DFT results

formula & case & theory & remark & distance between the attacked Si and the attacking H of the molecule [Å] \\
\hline
amorphous H₁₂Si₁₀₈ (a-Si:H, 10 at.% H) & reaction Si-H + H2 → Si-H + H2 of one molecule with one Si-H bond, at one 1.5 Å bond picked for a low transition state, with the attacked Si bonded to 1 H and 3 Si, and the leaving H to 1 Si, in the product & r²SCAN+rVV10 & a learned potential made the glass & 1.50 \\